First-principles data

compound	space group	theory	calculated energy gap [eV]
Ag2OF2	I-4m2, No. 119	hybrid DFT (HSE06)	1.49